Compound & Space group & System & Functional & Remark & Formation energy [eV] \\
\hline
AgAu$_2$CsSe$_2$ & C2/m, no. 12 & V$_{Ag}^{×}$ center, 36-site supercell, all Δμ = 0 relative to the elemental phases & DFT-HSE06 & doubtful: it includes the strain energy of another functional's geometry & 1.41 \\
HfTiGe2O8 & Imm2 & neutral O vacancy (site 1 of 4), 24-atom cell, from the pure elements & MACE-MPA-0 (machine-learned potential) & - & 4.32 \\
HI$_2$La & - & V$_{La}^{×}$ center in a sheet, 64-site supercell, all Δμ = 0 relative to the elemental phases & PET-OMat-S (machine-learned potential) & - & 7.17 \\
Mo$_3$Te$_8$Ti & Pmm2, no. 25 & Ti$_{Mo}^{×}$ center (site 2 of 3), 24-site supercell, all Δμ = 0 relative to the elemental phases & SevenNet-l3i5 (machine-learned potential) & doubtful: it includes the strain energy of another functional's geometry & -0.90 \\